Calculations on monoclinic Ga8Cd2P8SeS [Pm, monoclinic] with GAM (remark: doubtful: it includes the strain energy of another functional's geometry) yield a formation energy per atom of -0.4 eV per atom. With MACE-MPA-0 (machine-learned potential), we obtain for monoclinic Pd5AgPt2Mg4 [C2/m, monoclinic] a GH of 44.68 GPa, a Hill-averaged Young's modulus of 118.1 GPa, a highest phonon frequency at q = 0 for the cell used in the calculation of 263.6 cm-1, a Mg2PtPd3–Mg2PtAg3 mixing energy (Cmmm endmembers as reference) of -7.956 meV per atom, a Poisson's ratio (Hill) of 0.322 and a longitudinal acoustic velocity (polycrystalline average) of 4.193 km/s. With HSEsol, we obtain for the (11-20) surface of MnCuGa [P-6m2] (4.1 Å film) a calculated band gap of 0.0 eV. With MVS, we obtain for tetragonal AlRu2Si [P4/mmm, tetragonal] a DOS near EF (about ±0.4 eV) of 0.422 states/eV per atom.